Calculated properties

formula & space group & system & theory & electron affinity [eV] & expt. \\
\hline
SbBr3 & C2/m & two-dimensional crystal, 2 layers thick & r²SCAN & 4.2 & - \\
TiGe2O6(001) & C2 & t_film = 5.8 Å & GGA-PBEsol & 4.9 & - \\
fluorite CdF2(111) & Fm-3m & t_film = 9.5 Å & revPBE+D3(BJ) & 4.9 & CdF2 (fluorite, Fm-3m): electron affinity = 4 eV (single crystal, photoemission yield) \\
ferroelectric orthorhombic ZrO2(100) & - & t_film = 7.9 Å & LDA & 4.2 & ZrO2 (phase not stated): electron affinity = 2.07 eV \\